Calculated properties

compound  system  functional  remark  adsorption energy difference from the bare surface (positive if weaker) [eV]
MoCl₅* on Cl-precovered Mo(110), 8.0 Cl nm⁻²  lateral cell area: 1.12 nm²  optB88-vdW//rev-vdW-DF2  the same calculation in rev-vdW-DF2 missed its lab check on clean surfaces; the layer rearranges into a higher form than its reference, and a lower one may exist; an adsorbed state may be short-lived; it may split as it lands; it binds differently on the clean surface  4.97
atomic H adsorbed on Ru(0001) precovered with 1.3 PhEt per nm²  1.59 nm² cell, PhEt: ethylbenzene  rev-vdW-DF2  this method missed its lab check on clean surfaces; the clean surface's cell may differ in width  0.03